We ran HSE06 on a Hf–vacancy defect pair (Hf_{Al}–V_{O}) in α-Al2O3 (R-3c) (charge -1, spin 1, about C1 symmetry, nucleus: O with 4 Al at 1.86 to 1.98 Å, 3.23 Å from the atom with the most spin) (remark: the ground state is unsure) and found that its principal ¹⁷O hyperfine value (smallest in size) is -30.5 MHz, its principal ¹⁷O hyperfine value (middle in size) is -30.7 MHz, its principal ¹⁷O hyperfine value (largest in size) is -38.8 MHz and its core-polarization part of the isotropic ¹⁷O hyperfine coupling is 1.52 MHz. We ran r2SCAN+rVV10 on the band of the O-H stretch of hydrogen-bonded OH bonded to Si (the higher in wavenumber of 2 such; one mode per cell) at the reacting site after the step O-H* + HfCl4 → O-HfCl3* + HCl on α-quartz SiO2(10-10) with 7.6 vicinal silanols per nm² (1.3 nm² cell) (remark: such values missed their lab check in r2SCAN+rVV10; the product may have lower forms) and found that its harmonic wavenumber is 3553 cm-1 and its harmonic wavenumber with D in place of H is 2590 cm-1. When copper on the aluminum sublattice at the P-core 30° Shockley partial dislocation in AlP (F-43m) (Burgers vector 1/6⟨112⟩, line along ⟨110⟩, glide plane (111), core structure: glide set, with its core atoms paired along the line, one defect per 15.5 Å of line) is calculated with r2SCAN, the distance from Cu to its nearest atom (in the bulk, charge -1) is 2.31 Å, the Löwdin charge of Cu (in the bulk, charge -1) is 0.86 e and the Hirshfeld moment of Cu (in the bulk, charge -1) is 0.32 μB. We ran transition-state theory on HSE06-D3(BJ)//r2SCAN+rVV10 on the etch step CF4(g) → CF3 (on 1 Mg and 1 O) + F (on 1 Mg), with the surface's Mg-O parted (CF4 breaking its C-F bond) on bare MgO(100) (1.41 nm² cell) (remark: not checked against measurements; a lower path may exist) and found that its log10 of the rate of crossing the barrier in s⁻¹ (from the gas at 1 Torr, per free site, 25 °C) is -38.0, its log10 of the rate of crossing the barrier in s⁻¹ (from the gas at 1 Torr, per free site, 250 °C) is -21.0, its log10 of the rate of crossing the barrier in s⁻¹ (from the gas at 1 Torr, per free site, 600 °C) is -11.7, its log10 of the rate constant of crossing the barrier in s⁻¹ (from the adsorbed state, 25 °C) is -30.8 and its log10 of the rate constant of crossing the barrier in s⁻¹ (from the adsorbed state, 250 °C) is -12.5. When an Al–N defect pair (Al_{Hf}–N_{O}) in ferroelectric orthorhombic HfO2 (charge -1, spin 1/2, on the O site with 3 Hf at a mean 2.10 Å, about C1 symmetry, nucleus: Al with 5 O at 1.92 to 2.09 Å and 1 N at 1.97 Å, part of the defect, 1.97 Å from the atom with the most spin) is calculated with HSE06 (remark: the electron may be partly the host's own), the quadrupole coupling eQVzz/h of ²⁷Al is -6.81 MHz, the field-gradient asymmetry η is 0.42, the net spin on the atom (in its Voronoi cell) is -0.003 electrons, the net s spin on the atom (in its PAW sphere) is -0.004 electrons, the net p spin on the atom (in its PAW sphere) is -0.004 electrons and the net d spin on the atom (in its PAW sphere) is 0.001 electrons. When the reaction Si3H8* → SiH3SiH2* + SiH3* on Si-terminated C54-TiSi2(111) precovered with 3.9 (Cp) per nm² (in-plane cell area 1.82 nm²) is calculated with harmonic transition-state theory on r2SCAN+rVV10//rev-vdW-DF2 (remark: the same calculation in rev-vdW-DF2 missed its lab check on clean surfaces' barriers; the layer has a lower arrangement that the search missed; the saddle has no imaginary mode on a rigid slab; the layer rearranges into a higher form than its reference, and a lower one may exist; DFT didn't follow the whole path), the log10 of the reaction probability per collision from the gas (300 °C, if the layer doesn't block it) is -25.2. When a Be–S defect pair (Be_{Ga}–S_{O}) in beta-Ga2O3 (charge +1, on the Ga site with 4 O at 1.84 to 1.87 Å and the O site with 3 Ga at 1.84 to 1.94 Å, atom: O with 1 S at 1.71 Å and 2 Ga at 1.93 to 2.12 Å, 1.7 Å from the defect) is calculated with PBEsol ΔSCF on r2SCAN geometries (remark: such values missed their lab check), the core-level O 1s binding-energy shift (relative to the same site in the perfect crystal) is 1.88 eV and the core-level O 1s binding-energy shift (relative to the mean over O's sites in the perfect crystal) is 1.66 eV. We ran RPBE//rev-vdW-DF2 on Pt(CH3)(ads) → Pt(CH2)(ads) + H(ads) on the Pt(111) surface (remark: this method puts whole depositions too far uphill) and found that its reaction energy (each species adsorbed separately) is 0.33 eV. We ran PBEsol on a single Bi adatom on monolayer MoTe2 (remark: the same calculation in r2SCAN+rVV10 missed its lab check on barriers; a closer site of lower spin may have been missed) and found that its hopping diffusion barrier in the easiest direction is 0.102 eV. We ran harmonic transition-state theory on rev-vdW-DF2 on the reaction Ir(Cp)* + H* → Ir* + CpH* on Ir(100) (remark: this method missed its lab check on barriers; only an estimate, as no saddle converged) and found that its log10 of the forward rate constant in s⁻¹ (200 °C, per site at unit coverages) is -11.7, its log10 of the forward rate constant in s⁻¹ (300 °C, per site at unit coverages) is -7.5, its log10 of the forward rate constant in s⁻¹ (400 °C, per site at unit coverages) is -4.5 and its log10 of the backward rate constant in s⁻¹ (300 °C, per site at unit coverages) is -0.5. When an In atom (with a share of the trapped electrons; neighbours O at 2.13, 2.22, 2.29 and 2.34 Å; nearest metal Zn at 2.55 Å; 1.93 Å from the defect) at an O vacancy with one H 4.0 Å away (charge -1; as H on metal; the missing O was bonded to 4 Zn; the metals nearest to the vacant site are In at 1.9 Å, Zn at 2.0 Å, Zn at 2.0 Å, Zn at 2.0 Å and In at 3.2 Å) in amorphous In-Zn oxide (In:Zn = 1:5) is calculated with r2SCAN (remark: such values missed their lab check, which had only other elements; a learned potential made the glass; it may ionize in a larger cell; metals trap two of the electrons, and in HSE06 such forms are almost never as stable as charge +1), the quadrupole coupling C_Q of ¹¹⁵In is -374 MHz and the field-gradient asymmetry η is 0.48. We ran harmonic transition-state theory on r2SCAN+rVV10//rev-vdW-DF2 on SiF(ads) → F(ads) + Si(ads) on CoSi2(110) (Co/Si termination) (remark: the same calculation in rev-vdW-DF2 missed its lab check on barriers) and found that its log10 of the forward rate constant in s⁻¹ (200 °C) is -6.1, its log10 of the forward rate constant in s⁻¹ (300 °C) is -2.8, its log10 of the forward rate constant in s⁻¹ (400 °C) is -0.4 and its log10 of the backward rate constant in s⁻¹ (300 °C, per site at unit coverages) is 3.2. We ran HSE06 on Ge on Si's site near the interface of HfO2/SiO2 on Si(001) (2.5 Å into the amorphous SiO2 from interface 2, the first interface of SiO2 with HfO2, at a site bonded to 4 O, Fermi level at the VBM of Si, against Ge and Si) (remark: one site in one model; not checked against measurements) and found that its formation energy (charge 0) is 3.78 eV. When an isolated W atom dissolved in a-SiOₓ of composition x = 1.5 (mean of per-cell minimum-energy sites) is calculated with r2SCAN (remark: not checked against measurements; the glass is a bond-switching model), the transition level above valence band (+1/0) is 0.58 eV. We ran PBEsol on r2SCAN geometries on vacancy-mediated migration of Re in Al3Ni2 (P-3m1) (occupying the Al lattice site, associated with a missing Al atom) (remark: the same calculation in r2SCAN missed its lab check) and found that its activation energy of diffusion at a fixed vacancy concentration is 1.03 eV. When Ca/W co-doped orthorhombic Pbcn HfO2 with 6.25% Ca and 6.25% W on the cation sites (stress-free, Hf28Ca2W2O64 SQS supercell, one configuration) is calculated with HSE06 on r2SCAN+rVV10 geometries (remark: not checked against measurements), the highest filled level relative to the polar Pca21 phase's (aligned at the anions) is -0.26 eV and the lowest empty level relative to the polar Pca21 phase's (aligned at the anions) is 0.14 eV. When the reaction Ni(CH2CHCH2)(Cp)* → Ni(Cp)* + CH2CHCH2* on Ni-terminated δ-Ni2Si(100) (axes b < a < c) precovered with 22.9 Ni per nm² (in-plane cell area 1.05 nm²) is calculated with rev-vdW-DF2 (remark: this method missed its lab check on clean surfaces' barriers; an adsorbate's ring lies on the surface, and has nearly left its metal; an adsorbed state may be short-lived; the barrier may be too high, as the path starts above the reactants' lowest state; the program warned about an electronic state; no saddle was found on the path), the energy of the proposed path's top above the adsorbed reactant is 0.29 eV. We ran RPBE on an ordered alloy formed by replacing 1 out of every 16 W atoms with Au in W (Im-3m) (W15Au cell in Pm-3m, no net charge, uniaxial-stress tension in [100], other stress components zero) (remark: not checked against measurements; the functionals may not fail in the same way; earlier instabilities weren't tested) and found that its ideal tensile strength (first peak of the true stress) is 18.6 GPa, its engineering tensile strain at the peak stress is 15 % and its change in the ideal tensile strength from the pure host's is -32.1 %. When SiHCl3/NiSi(111) (Ni/Si termination, Cp precoverage 1.9 nm⁻²) (in-plane cell area 1.54 nm²) is calculated with rev-vdW-DF2 (remark: this method missed its lab check on clean surfaces; the clean surface's cell may differ in width), the change in adsorption energy from the clean surface (positive if weaker) is -0.09 eV. When Ta incorporated on the Si sublattice in zinc-blende GeSi (an ordered alloy, charge 0, spin 1/2, about D2d symmetry, nucleus: Ge with 4 Si at 2.39 to 2.40 Å, 6.07 Å from the atom with the most spin, mean of 8 alike) is calculated with PBEsol on HSE06 geometries (remark: the isotropic part lacks core polarization), the isotropic ⁷³Ge hyperfine coupling a is -0.19 MHz and the axial ⁷³Ge hyperfine coupling b (A∥ = a + 2b) is -0.12 MHz. We ran ωB97M-V//ωB97X-D3(BJ) on the gas-phase dissociation P(NMe2)⁺ → P + NMe2⁺ (rearranged) (remark: not checked against measurements) and found that its dissociation energy at 0 K is 1.88 eV. When one impact of a neutral 50 eV Ar atom on Si(100)-(2×1), with one H on each dimer atom (incident at 75° from the normal, on a line that passes 1.98 Å from H 1.4 Å above the top and 1.01 Å from H 1.4 Å above the top, slab at 0 K, at the moment of the greatest force on the projectile) is calculated with RPBE on r2SCAN geometries (remark: not checked against measurements; one trajectory, not a mean), the potential energy (relative to the slab at rest and the projectile far away) is 2.65 eV. When the Mn-N pair (Mn on Co's site and interstitial N) in Co (Fm-3m) (108-site supercell, 3.96 Å apart, sharing 1 host neighbour, N beside 6 Co) is calculated with r2SCAN, the change in the relaxation volume on pairing is 0.2 Å³, the largest displacement of a host atom is 0.13 Å, the Bader charge of Mn is 0.50 e, the shortest Mn-Co distance is 2.45 Å, the displacement of Mn off the lattice site is 0.02 Å and the Bader charge of N is -1.21 e. When an O atom (bonded to 2 In and 1 Ga; 2.65 Å from the defect) at interstitial H (charge +1; as a hydroxyl; nearest metals Ga at 2.3 Å, In at 2.5 Å, In at 2.5 Å, Ga at 2.6 Å and Ga at 2.8 Å) in amorphous In-Ga-Zn oxide (In:Ga:Zn = 1:4:1) is calculated with HSE06 on r2SCAN geometries (remark: such values missed their lab check; a learned potential made the glass), the quadrupole coupling C_Q of ¹⁷O is 5.02 MHz. When a lone aluminum adatom at an A step on Al(111) whose edge has bismuth in every second site is calculated with r2SCAN+rVV10 (remark: the adatom is metastable, as it's lower once it enters or rearranges the surface; the added element's arrangement is assumed), the distance to the nearest Al atom (at the step's foot) is 2.70 Å and the magnitude of its Hirshfeld spin moment (at the step's foot) is 0.00 μB. When an O atom (bonded to 2 Ga and 1 Zn; 3.63 Å from the defect) at interstitial H (charge -1; as a hydroxyl; nearest metals Ga at 2.4 Å, Ga at 2.5 Å, In at 3.1 Å, Ga at 3.3 Å and Ga at 3.3 Å) in amorphous InGaZnO_x (In/Ga/Zn molar ratio 1/2/1) is calculated with r2SCAN (remark: such values missed their lab check; a learned potential made the glass; metals trap two of the electrons, and in HSE06 such forms are almost never as stable as charge +1; includes a lasting rearrangement of the glass), the quadrupole coupling C_Q of ¹⁷O is 6.04 MHz and the field-gradient asymmetry η is 0.29. When layered hexagonal (held flat) ZnO with Ca on 25% of the cation sites (clamped to the wurtzite phase's (0001) plane at +2% biaxial strain, one quasi-random Zn36Ca12O48 cell) is calculated with PBEsol (remark: not checked against measurements), the lattice constant a is 3.432 Å and the lattice constant c is 4.755 Å. When the Mo adatom on Si-terminated C11b MoSi2(101) (ideal cut, lowest-energy termination) is calculated with RPBE (remark: not checked against measurements; this ideal face wouldn't be stable in equilibrium; may not be converged with the cell's size), the effective formation energy (against the bulk, stoichiometric crystal at 300 °C) is 1.93 eV. When a C atom (bonded to 3 H and C) of intact adsorbed EtNH2 on bare NiAl(110) (coverage 1.08 per nm²) is calculated with r2SCAN ΔSCF on r2SCAN+rVV10 geometries (remark: its lab check passed, but had no case like this; the hole is probably overscreened in this small cell; a charge-transfer final state, so the main line may lie higher), the core-level C 1s binding energy (from the Fermi level, calibrated to one measured line) is 286.26 eV. We ran r2SCAN with half a core hole on an O atom (neighbours Zn at 2.04 Å (which has 4 O), Zn at 2.08 Å (4 O), In at 2.19 Å (4 O), In at 2.20 Å (6 O); 2.49 Å from the defect) at an O vacancy (charge +2; the missing O was bonded to 4 In; nearest metals In at 2.4 Å, In at 2.4 Å, In at 2.5 Å, In at 2.7 Å and Zn at 3.0 Å) in amorphous In-Zn oxide (In:Zn = 1:2) (remark: such values missed their lab check; a learned potential made the glass; the structure isn't a minimum in HSE06) and found that its shift of the onset of the O K-edge absorption (relative to the same atom without the defect) is 0.13 eV and its shift of the centroid of the O K-edge absorption (relative to the same atom without the defect) is -0.43 eV. We ran r2SCAN+rVV10 on CH3CH2SH(ads) on the clean (110) face of GaSb (coverage 0.63 × 10¹⁴ cm⁻², molecular state) (remark: this method missed its lab check) and found that its adsorption energy (negative if bound) is -0.98 eV. We ran HSE06 on Fe incorporated on the Ta sublattice in B-O5Ta2 (remark: this method missed its lab check on levels) and found that its emission width at 300 K (electron capture at charge -1) is 0.77 eV.